Calculated properties

According to r2SCANh, VCl4 [P2/m, monoclinic] has a band gap by r2SCANh of 1.91 eV and an excess of the least direct gap over the band gap by r2SCANh of 0.19 eV.

At the DFT-r2SCAN level, Mg2Ir5AlB2 [P4/mbm, tetragonal] shows a net magnetic moment of 0.00 μB/atom.

According to DFT-HSE06, In3SbSeS2 [P3m1, trigonal] has a theoretical band gap of 0.21 eV.

According to DFT-r2SCAN, La2MgZrO6 [C2/m, monoclinic] has a formation energy of -3.59 eV/atom.

At the DFT-r2SCAN level, MoAl2 [P6222] shows a volume of 15.2 Å³/atom.

At the DFT-r2SCAN level, MgPdAg [P-3m1] shows a density of 8.06 g/cm³, an energy above competing phases of 75 meV/atom, a cohesive energy of 3.30 eV/atom and a states at Fermi level of 0.33 per eV per atom.

At the DFT-r2SCAN level, Ti4Fe3CoH [I4mm, tetragonal] shows a formation energy of -0.26 eV/atom.

At the DFT-HSE06 level, TlTaN2 [I-42d, tetragonal] shows a theoretical least direct gap of 2.40 eV.

According to r2SCAN+rVV10, RbLu2TaO6 [Cm, monoclinic] has a formation energy of -3.37 eV/atom.

At the DFT-r2SCAN level, B2 SmTl shows a density of 10.40 g/cm³, an energy above competing phases of -13 meV/atom and a states at Fermi level of 0.61 per eV per atom.

At the DFT-r2SCAN level, Ni3Ge [I4/mmm] shows a density of 9.35 g/cm³, an energy above competing phases of 44 meV/atom, a cohesive energy of 4.66 eV/atom and a states at Fermi level of 0.54 per eV per atom.

According to DFT-r2SCAN, Tl4Hg3O4 [P2/m, monoclinic] has a theoretical least direct gap of 1.42 eV.

According to DFT-PBE, FeAlF5 [Immm] has a theoretical band gap of 0.68 eV.

According to DFT-HSE06, LuBiSe3 [R3m] has a theoretical least direct gap of 1.55 eV.

At the DFT-r2SCAN level, defect chalcopyrite ZnGa2Te4 [I-4] shows a volume of 30.8 Å³/atom.

According to DFT-HSE06, KRa2Nb3O10 [Pm, monoclinic] has a theoretical least direct gap of 3.14 eV, a theoretical band gap with spin-orbit coupling of 2.17 eV, a density of 6.36 g/cm³ and an energy above competing phases of 33 meV/atom.

According to r2SCAN+rVV10, RbKPtC2 [Pnma, orthorhombic] has a volume of 24.6 Å³/atom.

According to r2SCAN+rVV10, RaSrI3 [Cmc21, orthorhombic] has a volume of 43.5 Å³/atom.

According to r2SCAN+rVV10, EuCN2 [R-3m] has a formation energy of -0.97 eV/atom.

At the DFT-PBE level, Ti2CO [R-3m] shows a shear modulus of 132 GPa and a Young's modulus of 330 GPa.

At the DFT-PBE level, Cs3AcCl6 [R-3] shows a theoretical band gap of 5.10 eV.

At the DFT-r2SCAN level, Tl5Te2Cl [I4/mcm, tetragonal] shows a volume of 33.4 Å³/atom.

At the PBEsol+DMFT at 600 K, paramagnetic level, RaVHO2 [Cmcm, orthorhombic] (double counting: following, kelvin: 600) shows a paramagnet's gap by DMFT of 0.0 eV, a mass enhancement by DMFT of 3.1, an electronic heat capacity coefficient γ by DMFT, per formula unit of 23.8 mJ/(mol K²), a paramagnet's largest lasting local moment along one axis by DMFT of 1.2 μB and a largest instantaneous local moment along one axis by DMFT of 1.93 μB.

According to r2SCAN+U, Co2PdF6 [P-31m] has a volume of 12.3 Å³/atom.